DFT results

low quartz (SiO2), oxygen divacancy, N↑ − N↓ equivalent to 1 μB at q = +1 and 0 μB at q = 0, higher-lying local minimum at q = 0 by HSE06 (remark: one charge is never the lowest (negative U); such values missed their lab check) -> relaxation energy (charge +1, from the geometry of charge 0) 1.31 eV, Huang Rhys factor (charge +1, from the geometry of charge 0) 29, effective phonon energy (charge +1, along the +1/0 configuration coordinate) 37 meV, relaxation energy (charge 0, from the geometry of charge +1) 1.33 eV, Huang Rhys factor (charge 0, from the geometry of charge +1) 27, effective phonon energy (charge 0, along the +1/0 configuration coordinate) 42 meV
amorphous In-Ga-Zn oxide (In:Ga:Zn = 2:1:3), In atom (bonded to 5 O; 2.81 Å from the defect) at interstitial H (charge +1; as a hydroxyl; nearest metals Zn at 2.6 Å, Ga at 2.8 Å, In at 2.8 Å, In at 2.8 Å and Ga at 2.9 Å) by r2SCAN (remark: not checked against measurements; a learned potential made the glass; includes a lasting rearrangement of the glass; without the cell's charged background, about 0.2 eV higher per unit of positive charge; with the core hole its sign may differ) -> initial-state In 1s binding-energy shift (relative to its element's mean in the defect-free film) -0.42 eV, initial-state In 1s binding-energy shift (relative to the same atom without the defect) 0.08 eV
the reaction Ir(acac)(CO)2* + O* → Ir(acac)(CO)* + CO2* on Ir(111) precovered with 7.4 O per nm², 1.61 nm² cell, acac: acetylacetonate by rev-vdW-DF2 (remark: this method missed its lab check on clean surfaces' barriers; the clean surface's value is doubtful; the barrier may be too low, as DFT didn't follow the whole path; the clean surface's cell may differ in width) -> energy of the transition state less that on the clean surface, both relative to the gas 2.05 eV
amorphous InGaZnO4 cooled from the melt at 3 K/ps, O atom (neighbours Ga at 1.89 Å (which has 5 O), In at 2.14 Å (6 O), In at 2.24 Å (4 O), In at 2.28 Å (6 O); 2.93 Å from the defect) at an O vacancy holding one H (charge 0; as H on metal; the missing O was bonded to 2 In and 1 Zn; nearest metals In at 1.9 Å, In at 2.1 Å, Zn at 2.1 Å, Ga at 3.3 Å and Zn at 3.4 Å) by HSE06 on r²SCAN geometries (remark: not checked against measurements; a learned potential made the glass; it may ionize in a larger cell; this form is never the stable one in HSE06) -> isotropic ¹⁷O hyperfine coupling -62.3 MHz, principal ¹⁷O hyperfine value (smallest in size) -55.8 MHz, principal ¹⁷O hyperfine value (middle in size) -55.8 MHz, principal ¹⁷O hyperfine value (largest in size) -75.4 MHz
m-ZrO2, Ti replacing Zr complexed with the O self-interstitial, charge +1, spin 1/2, about C1 symmetry, nucleus: Zr with 8 O at 2.05 to 2.78 Å, 2.78 Å from the atom with the most spin by PBEsol on HSE06 geometries -> quadrupole coupling eQVzz/h of ⁹¹Zr -38.3 MHz, net spin on the atom (in its Voronoi cell) 0.000 electrons
clean W(100) surface, one impact of a neutral 25 eV He atom, at normal incidence, lateral offsets 0.90 Å from W at the top and 1.31 Å from W 1.5 Å down from the top, surface at 0 K by r²SCAN+rVV10 on r²SCAN geometries (remark: not checked against measurements; one trajectory, not a mean) -> lasting energy change (of the relaxed slab holding the He and whatever left it, at rest, over the untouched slab and the free projectile) 6.20 eV
amorphous In-Ga-Zn-O (In:Ga:Zn = 5:1:3), O atom (bonded to 2 In, 1 Ga and 1 Zn; 3.72 Å from the defect) at an O vacancy (charge +2; the missing O was bonded to 2 In and 2 Zn; nearest metals In at 2.3 Å, In at 2.5 Å, Zn at 2.5 Å, Zn at 2.7 Å and Zn at 2.8 Å) by r2SCAN (remark: not checked against measurements; a learned potential made the glass; includes a lasting rearrangement of the glass; without the cell's charged background, about 0.2 eV higher per unit of positive charge; with the core hole its sign may differ) -> initial-state O 1s binding-energy shift (relative to its element's mean in the defect-free film) 0.24 eV, initial-state O 1s binding-energy shift (relative to the same atom without the defect) -0.17 eV
reaction Zr(CH3O)(MeCp)2(CH2)* → Zr(CH3O)(MeCp)2* + CH2* on Si-terminated ZrSi2(021) (axes c < a < b) by optB88-vdW//rev-vdW-DF2 (remark: this method puts whole depositions too far uphill) -> reaction energy (each species adsorbed separately) 0.06 eV
hexagonal GaN, B replacing Ga complexed with Li replacing Ga, net spin moment: 0 μB for charge 0, 1 μB for charge -1 by HISS (remark: the same atoms are lower as another defect; a lower electronic state was found; one vibration describes it poorly; such values missed their lab check) -> Huang Rhys factor (charge 0, from the geometry of charge -1) 32, effective phonon energy (charge 0, along the 0/-1 configuration coordinate) 56 meV, effective phonon energy (charge -1, along the 0/-1 configuration coordinate) 57 meV
a-Al2O3 on SnO(001), O atom (bonded to 1 H at 0.98 Å and 2 Al at 1.78 to 1.94 Å; bonded to the added H; 1.1 Å into the amorphous Al2O3 from the interface) at a regular Sn-Al bond with added H (charge +1; 0.3 Å into the SnO from the interface) in a stack by r²SCAN ΔSCF on HSE06+D3(BJ) geometries (remark: atoms' shifts narrowly missed their lab check; one small model of the interface; the passivant doesn't stay bonded at the defect; the named bond stays whole, and another breaks; includes this model's interface dipole) -> core-level O 1s binding-energy shift (relative to the mean line inside the SnO without the defect) 3.62 eV
(100)-oriented Si0.5Ge0.5 with a bare surface (tilted dimers, p(2×2) superstructure), F atom (in F5W; bonded to W, and to Si of the surface) of reacted WF6 (split into F5W (on Ge and Si) and F (on Si)), adsorbate coverage of 0.82 per nm² by r²SCAN+rVV10 (remark: one random arrangement of the alloy; other products may be lower) -> bond length F-W 2.23 Å, bond length F-Si (to the surface) 1.73 Å, height above the adsorbate-free surface's top heavy atom 0.9 Å
β-Si3N4, Ge replacing Si complexed with H in an interstitial position, net spin moment: 1 μB for charge 0, 0 μB for charge -1 by r2SCAN (remark: it has rearranged away from the named sites; one charge is never the lowest (negative U); such energies were too low in their lab check) -> vertical emission energy if radiative (electron capture at charge 0) 2.17 eV, vertical photoionization energy (electron release from charge -1) 4.22 eV, vertical emission energy if radiative (hole capture at charge -1) 0.77 eV, vertical photoionization energy (hole release from charge 0) 2.82 eV
rutile TiO2, Os replacing Ti, charge -1, spin 1/2, about C2h symmetry, nucleus: Os with 6 O at 2.00 to 2.06 Å, part of the defect and with the most spin by DD-PBE0 on HSE06 geometries -> net spin on the atom (in its Voronoi cell) 0.748 electrons
Si–O bond cleavage in the zirconium silicate cluster model SiF3–OZr(OH)3 by F⁻ in aqueous solution, associative attack at 1 molar etchant, with 3 more water molecules included explicitly by B3LYP-D4/C-PCM (remark: this method missed its lab check; the metal has fewer neighbors than in many solids, so may react far more easily than its film; the metal may hold too few waters; forms with a further bridge, which can be much lower, were left out) -> Gibbs energy rise at 25 °C (between the two points that set ωB97M-V's barrier) 41.7 kJ/mol
germanium vacancy (V_Ge) near the interface of SiO2 with (001)-oriented Si0.5Ge0.5 biaxially strained to match silicon, z = 2.1 Å into Si0.5Ge0.5, with z = 0 at interface 1, site surrounded by 2 Ge and 2 Si nearest neighbours by TASK (remark: one site in one model; the defect moves or rebonds away from this site; includes a wider rearrangement of the stack; the carrier is trapped on other atoms nearby; its rebonding leaves an atom further out short of a bond; the same calculation in HSE06 missed its lab check) -> effective correlation energy U (charge -1) 0.56 eV
normal spinel MgAl2O4, Bi replacing Mg by HSE06 (remark: spin-orbit coupling matters here, and is left out; the host's gap may be too narrow) -> transition level above valence band (+2/+1) 1.64 eV, transition level below conduction band (+2/+1) 5.55 eV, transition level above valence band (+1/0) 5.77 eV, transition level below conduction band (+1/0) 1.41 eV, transition level above valence band (0/-1) 6.41 eV, transition level below conduction band (0/-1) 0.77 eV
amorphous Ga-Zn oxide (Ga:Zn = 1:1), Zn atom (bonded to 4 O at 1.91 to 2.04 Å), defect-free, quenched sample 6 by LAK on r²SCAN geometries (remark: such values missed their lab check; a learned potential made the glass) -> quadrupole coupling C_Q of ⁶⁷Zn -17.1 MHz
Pd2Si [P-62m], Au replacing Pd, most stable of the symmetry-inequivalent sites, chemical-potential limits from the pure elements or the onset of spontaneous vacancies, other compounds neglected by PBEsol on r²SCAN geometries (remark: not checked against measurements) -> solution energy (Pd-rich, Au from bulk Au) 0.88 eV, solution energy (Si-rich, Au from bulk Au) -0.26 eV
amorphous In2O3, In atom (bonded to 6 O; 3.85 Å from the defect) at an O vacancy with one H 2.1 Å away (charge -1; as H on metal; the missing O was bonded to 3 In; the metals nearest to the vacant site are In at 1.6 Å, In at 1.8 Å, In at 2.1 Å, In at 3.6 Å and In at 3.8 Å) by r2SCAN (remark: such values missed their lab check, which had only other elements; a learned potential made the glass; it may ionize in a larger cell; metals trap two of the electrons, and in HSE06 such forms are almost never as stable as charge +1) -> quadrupole coupling C_Q of ¹¹⁵In -138 MHz, field-gradient asymmetry η 0.65
initially clean cubic TaN(100) after adsorption of 15.6 O atoms per nm², removal of one surface atom as NO(g), 0.77 nm^2 surface supercell by rev-vdW-DF2//r²SCAN+rVV10 (remark: not checked against measurements; a rebuilt layer, which a real surface needn't reach; an upper bound; r2SCAN+rVV10's magnetism here may be an artefact; the slab may be too thin; the starting surface has a lower form) -> removal energy (at the easiest site found, with any ligands taken from the surface) 7.04 eV
Nb2N [P-31m], Cd diffusion via vacancies, substitutional on the Nb site, paired with V_Nb by optB86b-vdW on r²SCAN geometries (remark: not checked against measurements) -> solute-vacancy binding energy (positive if they attract) 0.38 eV
the reaction MoF6* + Si(CH3)3* → MoF5* + SiF(CH3)3* on Mo(110) by harmonic transition-state theory on rev-vdW-DF2 (remark: this method missed its lab check on barriers; only an estimate, as no saddle converged; further bonds break past the saddle) -> log10 of the backward rate constant in s⁻¹ (300 °C, per site at unit coverages) -1.7
amorphous In-Ga-Zn-O (In:Ga:Zn = 2:1:2), Ga atom (bonded to 5 O at 1.88 to 2.06 Å), defect-free, melt-quenched sample 7 by r²SCAN with semicore states (remark: such values missed their lab check; a learned potential made the glass) -> quadrupole coupling C_Q of ⁷¹Ga -17.9 MHz
F on O's site in amorphous In-Ga-Zn oxide (In:Ga:Zn = 10:1:1), mean over 3 sites with 4 In around the replaced O by HSE06 (remark: a learned potential made the glass; not checked against measurements; the sites that gave a value needn't be typical; some of the neutral vacancies are shallow in r2SCAN, and may ionise in a larger cell) -> Fermi level, counted upwards from the conduction band minimum, at which the ion takes two electrons and parts into a neutral O vacancy and a distant ion (charge +1) 0.87 eV